Simulation summary

We ran HISS on O_i point defect near the interface of a-Al2O3 on a-InGaZnO4 (0.9 Å into the amorphous Al2O3 from interface 2, bonded to 2 O at charge +2, bonded to 3 Al at charge -2) (remark: one site in one model; shallow levels aren't counted; its depth differs with its charge) and found that its energetically favored charge state with the Fermi level at the top of the valence band of amorphous InGaZnO4 is 2 e and its q(E_F = E_CBM), a-InGaZnO4 is -2 e.

We ran DFT-r2SCAN on interstitial O near the interface of amorphous HfO2 on amorphous InGaZnO4 (1.6 Å into the amorphous InGaZnO4 from interface 1, bonded to 1 In + 1 O + 1 Zn at charge 0, bonded to 1 Hf + 1 In + 1 Zn at charge -2) (remark: one site in one model; shallow levels aren't counted; includes a wider rearrangement of the stack) and found that its energetically favored charge state with the Fermi level at the top of the valence band of amorphous InGaZnO4 is 0.00 e and its q(E_F = E_CBM), a-InGaZnO4 is -2 e.

We ran TASK on V_O + N near the interface of a-SiO2 on a-InGaZnO4 (3.3 Å into the amorphous InGaZnO4 from interface 1) (remark: one site in one model; shallow levels aren't counted; the passivant doesn't stay bonded at the defect; includes a wider rearrangement of the stack; a more oxidized form may be more stable) and found that its energetically favored charge state with the Fermi level at the top of the valence band of amorphous InGaZnO4 is 5 e.